Computed values

formula	functional	remark	TS enthalpy at 298 K relative to separated reactants (singlet pathway, step 1 of 2) [kJ mol⁻¹]
gas-phase ligand exchange between YCl3 and SiH2Cl2 to form YHCl2 and SiHCl3	PW6B95-D3(BJ)//ωB97X-D3(BJ)	not checked against measurements	28.8